Calculated properties

crystal & case & method & remark & lower limit of lg(r_TiN(100)/r_Si3N4) at 350 °C & upper-bound log10 uptake-rate ratio TiN(100)/Si3N4 at 350 °C \\
\hline
clean TiN(100) versus NH2/NH-terminated amorphous Si3N4 (4.3 and 4.3 nm⁻², respectively) & initial uptake of RuO4 after the inhibitor N,N-dimethylaniline (100 Pa; a full layer wherever it stays), precursor at 10 Pa & transition-state theory on rev-vdW-DF2//r²SCAN+rVV10 (no better than guessing on published processes) & this method missed its lab check on sticking probabilities; first steps on ideal surfaces, not a film's selectivity; one patch of a glass that a learned potential made; the limits are for a further step that takes 1 s or no time; the slab has a lower form; this approach missed its lab check on selectivity & 7.8 & 10.1 \\